DFT results

r²SCAN+SOC run on Ta4Rh5 (space group I4/mmm), (100) surface, 16.8 Å film finished: work function φ = 4.31 eV
optPBE-vdW run on Nb6CN2, (10-10) film, about 9 Å thick, orientation given in the ordered crystal's axes, with tantalum in place of the outermost niobium finished: work function φ = 4.11 eV
PBEsol run on ZnCuRh2Sc4 (space group No. 166), (10-10) surface plane, 5.3 Å thin film finished: work function φ = 3.45 eV
HSE06 run on RbO2F2 (space group No. 12), (0 1 0) surface plane, 6.6 Å thin film (remark: doubtful: the cells may differ in a second way, such as a distortion that only some of them made, so their differences needn't come from the stated change) finished: work function φ = 6.58 eV
v2-sregTM run on AgAuMgSr (space group No. 160), (11-20) surface plane, 14.0 Å thin film finished: work function φ = 3.51 eV
HISS run on InNiNb4C2 (space group No. 187), (11-20) surface plane, 4.7 Å thin film finished: work function φ = 3.94 eV
r2SCAN run on GaCo2Ir (space group No. 216), (1 1 0) surface plane, 8.2 Å thin film finished: work function φ = 4.96 eV
HSE06 run on PtNb, (100) film, ~9 Å thick, outermost Nb replaced by V (remark: doubtful) finished: work function φ = 4.35 eV
r²SCAN+SOC run on In3Pt2Sr (space group No. 63), (1 1 0) surface plane, 13.5 Å thin film finished: work function φ = 2.61 eV
r2SCAN run on Ti2WNi (space group P4/mmm), (110) surface, 10.9 Å film finished: work function φ = 4.40 eV
PBEsol run on Zn5VHf6 (space group No. 65), (0 1 0) surface plane, 13.9 Å thin film finished: work function φ = 4.19 eV
r2SCAN run on TiSe (space group No. 62), (1 1 0) surface plane, 4.5 Å thin film finished: work function φ = 4.03 eV
PBEsol run on IrSc6As2 (space group No. 189), (10-10) surface plane, 12.6 Å thin film finished: work function φ = 3.11 eV
BEEF-vdW run on Pt5Cu (space group Cmmm), (010) surface, 11.6 Å film finished: work function φ = 5.86 eV
HISS run on FeMnGe (space group No. 62), (0 0 1) surface plane, 11.2 Å thin film finished: work function φ = 4.10 eV
r²SCAN+D3(BJ)-ATM run on Rh4WMg3 (space group No. 139), (1 0 0) surface plane, 6.5 Å thin film finished: work function φ = 4.42 eV
LDA run on Ru3GeSi2 (space group No. 123), (1 1 0) surface plane, 8.3 Å thin film finished: work function φ = 5.15 eV
r2SCAN run on Hf3Se4 (space group C2/m), (001) surface, 11.8 Å film finished: work function φ = 4.66 eV
r²SCAN+SOC run on AlY4Se2 (space group No. 63), (1 1 0) surface plane, 7.6 Å thin film finished: work function φ = 3.18 eV
r2SCAN run on GaRhSr (space group No. 129), (1 0 0) surface plane, 17.4 Å thin film finished: work function φ = 2.90 eV
PBEsol run on AlCoRu (space group No. 63), (0 0 1) surface plane, 8.5 Å thin film finished: work function φ = 4.84 eV
PBEsol run on NbTa2 (space group No. 139), (1 0 0) surface plane, 6.6 Å thin film finished: work function φ = 4.06 eV
PBEsol run on Al2CuNi (space group No. 225), (1 1 0) surface plane, 6.2 Å thin film finished: work function φ = 4.81 eV
HSE06 run on Au5Sc (space group No. 189), (10-10) surface plane, 13.0 Å thin film finished: work function φ = 4.61 eV